Simulation summary

Within HSE06 hybrid DFT, an interstitial Fe defect in the near-interface region of model 2 of the SiO2/Si(001) stack (1.5 Å into the Si from interface 1, bonded to 4 O at charge +2, bonded to 6 Si at charge -2) (remark: one site in one model; one charge is only metastable; includes a wider rearrangement of the stack; its rebonding leaves an atom further out short of a bond; the defect moves or rebonds away from this site; includes rebonding) is found to have an E − E_v of Si for the vertical -2 → -1 transition of 1.40 eV, a Franck-Condon relaxation energy in charge state -1 after the vertical transition from -2 of 0.59 eV and an offset ΔQ of the potential energy minima in the configuration coordinate diagram, -1/-2 of 16.8 amu^½ Å.
Within HSE06 hybrid DFT, interstitial O near the interface of HfO2 on Si(001) (0.6 Å into the Si from interface 2, the lower (001) face of Si against HfO2, bonded to 2 Si at charge +2, bonded to 2 Si at charge 0) (remark: one site in one model; a metastable level; this method missed its lab check; includes rebonding) is found to have an E − E_v of Si for the vertical +1 → +2 transition of 0.02 eV, a Franck-Condon relaxation energy in charge state +2 after the vertical transition from +1 of 1.05 eV and an offset ΔQ of the potential energy minima in the configuration coordinate diagram, +2/+1 of 6.5 amu^½ Å.
a Si vacancy near the interface of Si4O5N2 on Si(001) (3.3 Å into the Si from interface 2, at a site bonded to 4 Si) was studied in HSE06 hybrid DFT (remark: one site in one model; one charge is only metastable; includes a wider rearrangement of the stack; the carrier is trapped on other atoms nearby; its rebonding leaves an atom further out short of a bond; not converged with the cell's size; this method missed its lab check), where its E − E_v of Si for the vertical +2 → +1 transition equals -0.09 eV, its Franck-Condon relaxation energy in charge state +1 after the vertical transition from +2 equals 0.12 eV, its E − E_v of Si for the vertical +1 → +2 transition equals -0.36 eV, its Franck-Condon relaxation energy in charge state +2 after the vertical transition from +1 equals 0.15 eV and its offset ΔQ of the potential energy minima in the configuration coordinate diagram, +2/+1 equals 1.7 amu^½ Å.
a silicon vacancy (V_Si) in the vicinity of the Si(001)-HfSiO4 interface (1.8 Å into the Si from interface 1, the upper (001) face of Si against HfSiO4, at a site bonded to 4 Si) was studied in HSE06 hybrid DFT (remark: one site in one model; a metastable level; a nearby site is lower; a lower state of another sort isn't counted; the defect moves or rebonds away from this site; includes a wider rearrangement of the stack; its rebonding leaves an atom further out short of a bond; not converged with the cell's size; this method missed its lab check; includes rebonding), where its E − E_v of Si for the vertical 0 → -1 transition equals 1.24 eV, its Franck-Condon relaxation energy in charge state -1 after the vertical transition from 0 equals 0.34 eV and its offset ΔQ of the potential energy minima in the configuration coordinate diagram, 0/-1 equals 20.1 amu^½ Å.